| compound | symmetry | system | theory | remark | result |
|---|---|---|---|---|---|
| gallium mononitride | - | pair made of a substitutional aluminum impurity at the gallium site and interstitial hydrogen, net magnetization 1 μB (q = 0), 0 μB (q = -1) | HISS | one charge is never the lowest (negative U); the pair isn't bound at some charges | ΔQ in the one-dimensional configuration coordinate diagram (0/-1) 2.05 amu^½ Å; max. atomic displacement, 0/-1 0.25 Å |
| the gas-phase protolysis Ti(CH3)Cl3 + H2O2 → Ti(OOH)Cl3 + CH4 | - | - | ωB97X-D3(BJ) | - | Ti–C bond distance (reacting bond, first reactant) 2.01 Å; Mayer bond index for the Ti-C bond that reacts in the first reactant 1.20; Ti Hirshfeld charge (first reactant) 0.45 e; H–O bond length (reacting bond, second reactant) 0.97 Å; Mayer's bond order for the reacting hydrogen-oxygen bond in the second-listed reactant 0.98 |
| amorphous In-Ga-Zn oxide (In:Ga:Zn = 1:2:1) | - | 36 Ga atoms, defect-free, quenched sample 7 | HSE06 on r²SCAN geometries | such values missed their lab check; a learned potential made the glass | ⁷¹Ga C_Q magnitude averaged over all sites 16.1 MHz; average magnitude of C_Q(⁷¹Ga) for the 20 Ga atoms bonded to 4 O 15.6 MHz; average magnitude of C_Q(⁷¹Ga) for the 16 Ga atoms bonded to 5 O 16.7 MHz |
| amorphous oxide with a metal composition of In:Ga:Zn = 2:1:3 | - | O atom (neighbours Zn at 1.92 Å (which has 4 O), In at 2.04 Å (5 O), In at 2.06 Å (6 O)), pristine structure from quench run 1, 1 eV line broadening, absolute energy scale set by the measured peak of ZnO | r²SCAN with half a core hole | not checked against measurements; a learned potential made the glass | X-ray absorption cross-section σ at O K-edge peak 1 of 3 0.71 Mb; O K-edge XAS peak cross-section (peak 2 of 3) 0.66 Mb; absolute height of the 3rd of 3 oxygen K-edge absorption peaks 1.09 Mb |
| gas-phase ion-pair formation e⁻ + Sn(allyl)Me3 → SnMe3⁺ + allyl⁻ + e⁻ | - | - | CCSD(T)//ωB97X-D3(BJ) | not checked against measurements | thermochemical threshold at 0 K 8.31 eV |
| aluminium nitride | - | pair made of a substitutional hafnium impurity at the aluminum site and a substitutional lithium impurity at the aluminum site, charge 0, spin 1/2, about C1 symmetry, nucleus: Al with 4 N at 1.87 to 1.89 Å, 1.89 Å from the atom with the most spin, the higher in isotropic coupling's size of 2 such | HSE06 | the isotropic part lacks core polarization | isotropic ²⁷Al HFCC -28.9 MHz; ²⁷Al dipolar hyperfine coupling b (A∥ = a_iso + 2b) 1.24 MHz |
| zirconium disilicide | Cmcm | unsupported nanowire of diameter 1.32 nm with its axis along [001], made, 30-atom Zr₁₀Si₂₀ repeat unit | RPBE on rescaled r²SCAN geometries | - | DOS at EF 0.370 states/(eV atom) |
| amorphous oxide with a metal composition of In:Ga:Zn = 5:1:6 | - | O atom (bonded to 2 In, 1 Ga and 1 Zn at 1.94 to 2.22 Å), defect-free quenched configuration #5 | HSE06 on r²SCAN geometries | such values missed their lab check; a learned potential made the glass | ¹⁷O QCC (C_Q) 2.84 MHz |
| c-indium sesquioxide | - | pair made of a substitutional aluminum impurity at the indium site and a substitutional magnesium impurity at the indium site, 0 charge state, spin-1/2, at In sites with 6 and 6 O neighbors at average distances of 2.18 and 2.19 Å respectively, near-C1 symmetry | r²SCAN on HSE06 geometries | a lower, rearranged state exists | integrated spin density summed over all Al sites -0.01 electrons; integrated spin density summed over all In sites -0.02 electrons; integrated spin density summed over all Mg sites 0.00 electrons; integrated spin density summed over all O sites 1.03 electrons |
| SiH₂Cl₂ on clean IrO₂(110) | - | 0.83 intact molecules per nm² | rev-vdW-DF2 | the same calculation in r2SCAN+rVV10 missed its lab check; the thin slab distorts; at best metastable, as a reacted form is lower in r2SCAN+rVV10 | Ead (negative values indicate attraction to the surface) -1.77 eV |
| pristine RuO₂(110) | - | ordered monolayer of the amine C12H27N (R-NH2 → RNH2*, R = dodecyl), 3.4 × 10¹⁴ molecules/cm², 2 per cell | rev-vdW-DF2 | this kind of calculation missed its lab check; r2SCAN+rVV10's magnetism here may be an artefact; such changes were mostly too negative; without spin, though the layer may be magnetic | WF shift vs. uncoated substrate -1.91 eV |
| reaction MoCp(CO)2(NO)* + O* → MoCp(CO)(NO)* + CO2* on Mo(110) precovered with 11.4 O per nm² | - | slab cell with a surface area of 1.75 nm² | harmonic transition-state theory on RPBE//rev-vdW-DF2 | the layer rearranges into a higher form than its reference, and a lower one may exist; the layer rearranges into a lower form than its reference; the layer has a lower arrangement that the search missed; may be too fast, as any rise to the separated fragments isn't counted | log₁₀(k1/s⁻¹), forward step, per site with θ = 1 for each adsorbed reactant, T = 200 °C -3.8; log₁₀(k1/s⁻¹), forward step, per site with θ = 1 for each adsorbed reactant, T = 300 °C -0.7; log₁₀(k1/s⁻¹), forward step, per site with θ = 1 for each adsorbed reactant, T = 400 °C 1.4 |
| In-Zn-O in the amorphous phase (In:Zn at. ratio 1:2) | - | Zn atom (bonded to 4 O; 3.51 Å from the defect) at interstitial H (charge -1; as H on metal; nearest metals Zn at 1.6 Å, Zn at 1.7 Å, In at 2.8 Å, Zn at 2.8 Å and Zn at 3.3 Å) | HSE06 on r²SCAN geometries | such values missed their lab check; a learned potential made the glass; usually not the lowest form at this charge | ⁶⁷Zn quadrupole coupling constant (C_Q) 17.7 MHz |
| the gas-phase silylation Ru(CH2CHCH2)2(cod) + SiH4 → Ru(CH2CHCH2)(SiH3)(cod) + CH3CHCH2 | - | cod: 1,5-cyclooctadiene | PBE0-D3(BJ)//ωB97X-D3(BJ) | not checked against measurements | molar reaction enthalpy ΔrH at T = 298 K 10.2 kJ mol⁻¹ |
| amorphous oxide with a metal composition of In:Ga:Zn = 1:1:2 | - | O atom (bonded to 1 Ga and 2 Zn; 2.93 Å from the defect) at an O vacancy with one H 3.1 Å away (charge -1; as H on metal; the missing O was bonded to 2 Ga and 1 Zn; the metals nearest to the vacant site are In at 1.8 Å, Zn at 2.1 Å, Ga at 2.7 Å, In at 3.0 Å and Ga at 3.1 Å) | r2SCAN | such values missed their lab check; a learned potential made the glass; it may ionize in a larger cell; metals trap two of the electrons, and in HSE06 such forms are almost never as stable as charge +1; the sign means little, as η is near 1 | ¹⁷O QCC (C_Q) -4.23 MHz; electric field gradient asymmetry parameter 0.94 |
| monoclinic gallia | - | substitutional cadmium impurity at the gallium site, q = -1 defects on Ga(oct) sites at 1E20/cm³, excl. free-carrier scattering, directional avg. | PBEsol (partly with r²SCAN force constants) + T-matrix and Boltzmann transport | the same calculation in r2SCAN missed its lab check on dopants that give free carriers; the defect's scattering is probably a little low; probably a little high, from the phonon mesh | κL reduction at room temperature 18 %; thermal resistivity increment ΔW (300 K) 13 m K/kW |